Compound, Symmetry, Method, Remark, Formation energy [eV atom⁻¹]
cubic PtPdSi, "F-43m, cubic", vdW-DF3-opt1, doubtful: it includes the strain energy of another functional's geometry, -0.66